Computed values

Formula	Space group	System	Functional	Result
β-alumina-type KGa11O17	-	-	r2SCAN	density 5.16 g/cm³; energy above competing phases -7 meV/atom; cohesive energy 4.86 eV/atom
HfTa3	Fm-3m	(100) surface	r2SCAN+rVV10	surface energy 2.56 J/m²
hafnium titanium nitride Hf3Ti2N6	R-3m	(0001)-oriented surface	PBEsol	work function 3.99 eV
titanium niobium germanide TiNbGe4	F222	(311)-oriented surface, slab: large	the study of adsorption in BEEF-vdW (on RPBE's structures)	spread of the adsorption energy of H over BEEF-vdW's ensemble 0.06 eV
ZnSnBiSb	R3m	-	r2SCAN+rVV10	formation energy 0.04 eV per atom
Ni7Ga2O10	P-1	-	r2SCAN+U	energy above competing phases 61 meV/atom
schafarzikite-type MgSb2O4	-	-	r2SCAN	formation energy -1.91 eV per atom
zinc aluminum telluride (ZnAl2Te4)	P-421m	-	HSE06	volume 31.1 Å³ per atom